Simulation summary

## bare TiN(100) versus methylated amorphous SiO2 (a model of SiOCH), with 2.8 Si-CH3 and 1.4 OH per nm², initial uptake of bis(ethylcyclopentadienyl)ruthenium after the inhibitor butylphosphonic acid (100 Pa; a full layer wherever it stays), p_precursor = 10 Pa
transition-state theory on r²SCAN+rVV10 (no better than guessing on published processes) results
remark: this method missed its lab check on sticking probabilities; first steps on ideal surfaces, not a film's selectivity; one patch of a glass that a learned potential made; the slab may have a lower form; this approach missed its lab check on selectivity; uptake on TiN(100) may be too low
log10 of the uptake rate on TiN(100) over that on SiOCH (150 °C): -90.2
log10 of the uptake rate on TiN(100) over that on SiOCH (250 °C): -72.9
log10 of the uptake rate on TiN(100) over that on SiOCH (350 °C): -61.2